Calculations on an individual tungsten atom adsorbed on the (110) surface of copper under an equibiaxial compressive strain of 3% with transition-state theory on RPBE with r2SCAN+rVV10's prefactor (remark: not checked against measurements; the adatom is metastable, as it's lower once it enters or rearranges the surface; the adatom is partly embedded, or the surface buckles under it; the prefactor is assumed, and may be tenfold off; only a scale, as the barrier is under 3 kT) yield a rate constant kex(400 °C) per path for exchange with a surface atom of 3.8e+11 s⁻¹.
Calculations on an O atom (bonded to 3 Ga at 1.91 to 1.98 Å) in Ga2O3 with an amorphous structure (pristine structure from quench run 6) with LAK on r2SCAN geometries (remark: such values missed their lab check; a learned potential made the glass) yield a NQCC C_Q for ¹⁷O of 3.55 MHz.